* clean β-Ga2O3(010), ordered monolayer of the phosphonic acid C18H39O3P (R-PO(OH)2 → RPO3H* + H*, R = octadecyl, H* on a surface anion), 3-molecule cell, 4.37 molecules/nm²: r²SCAN+rVV10 on rev-vdW-DF2 geometries (remark: this kind of calculation missed its lab check; such changes were mostly too negative; protons moved, so the layer isn't quite the equation's product) change in work function on coating (the step in the vacuum level, with no band bending) -1.08 eV
* clean Pt(111), ordered monolayer of the carboxylic acid C13H23F3O2 (R-COOH → RCOO* + ½ H2, R = 12,12,12-trifluorododecyl), 2-molecule cell, 4.28 molecules/nm²: BEEF-vdW on rev-vdW-DF2 geometries (remark: this kind of calculation missed its lab check; such changes were mostly too negative) change in work function on coating -0.43 eV
* unmodified AlN (10-10) surface, ordered monolayer of the carboxylic acid C12H25NO2 (R-COOH → RCOO* + H*, R = 11-aminoundecyl, H* on a surface anion), 2-molecule cell, 4.32 molecules/nm²: optB88-vdW on rev-vdW-DF2 geometries (remark: this kind of calculation missed its lab check; such changes were mostly too negative) change in work function on coating (the step in the vacuum level, with no band bending) -0.94 eV
* 4H-polytype SiC(0001) with every topmost Si atom bearing one OH, ordered monolayer of the aminosilane C15H35NOSi (O-H* + R-SiMe2(NMe2) → O-SiMe2R* + HNMe2, R = 11-hydroxyundecyl), 1-molecule cell, 2.04 molecules/nm²: optB88-vdW on rev-vdW-DF2 geometries (remark: this kind of calculation missed its lab check; on the hexagonally stacked one of this polytype's two terraces; such changes were mostly too negative; the uncoated slab has two close forms, which differ in work function; the reference surface relaxed to a lower form) change in work function on coating (the step in the vacuum level, with no band bending) 0.17 eV
* bare Ta(110), ordered monolayer of the amine C10H6F17N (R-NH2 → RNH2*, R = 1H,1H,2H,2H-perfluorodecyl), 2.61 molecules per nm², 1 per cell: rev-vdW-DF2 (remark: this kind of calculation missed its lab check; such changes were mostly too negative) change in work function on coating -1.39 eV
* β-Si3N4(0001) with 6.0 OH and 6.0 NH per nm², ordered monolayer of the aminosilane C10H12F5NSi (O-H* + R-SiMe2(NMe2) → O-SiMe2R* + HNMe2, R = pentafluorophenyl), 2 molecules per nm², 1 per cell: r²SCAN+rVV10 on rev-vdW-DF2 geometries (remark: this kind of calculation missed its lab check; such changes were mostly too negative) change in work function on coating (the step in the vacuum level, with no band bending) -0.53 eV
* bare Al(111), ordered monolayer of the thiol C18H38S (R-SH → RS* + ½ H2, R = octadecyl), 3.63 molecules per nm², 1 per cell: r²SCAN+rVV10 on rev-vdW-DF2 geometries (remark: this kind of calculation missed its lab check; such changes were mostly too negative; a thicker slab binds a little more weakly) change in work function on coating -0.94 eV
* bare (-111)-oriented monoclinic ZrO2 surface, ordered monolayer of the sulfonic acid C6H6O3S (R-SO3H → RSO3* + H*, R = phenyl, H* on a surface anion), 2-molecule cell, 4.51 molecules/nm²: rev-vdW-DF2 (remark: this kind of calculation missed its lab check; such changes were mostly too negative) change in work function on coating (the step in the vacuum level, with no band bending) -1.38 eV